We ran r2SCAN+rVV10 with PBEsol's Born charges and ε∞ on a (110) superlattice of perovskite SrTiO3 and CaTiO3 (2 and 2 cation planes in turn, stress-free, space group P-1, pseudocubic axes a ≤ b, single domain at 0 K and fixed strain) (remark: this method missed its lab check; a very soft mode makes the permittivity uncertain normal to the layers; functionals disagree over twofold along one direction; omits the quantum motion that keeps real SrTiO3 non-polar) and found that its lowest principal static dielectric constant is 205, its middle eigenvalue of ε_static is 520 and its static relative permittivity ε_r (maximum principal value) is 750.
When interstitial O near the interface of SiO2 on the polar faces of Al0.25Ga0.75N (0.4 Å into the amorphous SiO2 from interface 2, the N face, (000-1), of Al0.25Ga0.75N against SiO2, bonded to 1 N + 1 Si at charge +1, bonded to 1 Al + 1 Ga + 1 Si at charge -2) is calculated with HSE06 (remark: one site in one model; not converged with the cell's size; this method missed its lab check), the trap energy E_T − E_V for the 0/-2 transition, with respect to the Al0.25Ga0.75N valence band is 3.10 eV, the E_C − E_t (0/-2, Al0.25Ga0.75N) is 0.62 eV, the (0/-2) charge transition level above the a-SiO2 VBM is 3.96 eV and the energy from the 0/-2 transition level up to the amorphous SiO2 CBM is 3.51 eV.
We ran HSE06 on oxygen vacancy (V_O) in the vicinity of the HfO2/GaN(0001) interface (a-HfO2/GaN(000-1) N-face, interface 2, 2.1 Å into the a-HfO2, site bonded to 3 Hf) (remark: one site in one model) and found that its net spin moment, q = +2 is 0.00 Bohr magnetons and its R_min(Hf-Hf) across the vacancy (charge +2) is 3.62 angstrom.
When polar Pca2₁ Hf0.5Zr0.5O2 with cation-site fractions of 9.38% Al and 9.38% V (zero pressure, one Hf13Zr13Al3V3O64 SQS) is calculated with r2SCAN+rVV10, the mass per unit volume is 7.487 g cm⁻³ and the effective frequency of the polar lattice vibrations is 222 cm-1.